{"formula": "ordered MoSb₀.₅P₀.₅", "sg": "Pmn2₁", "xc": "SG4", "atomic volume [A^3/atom]": 17}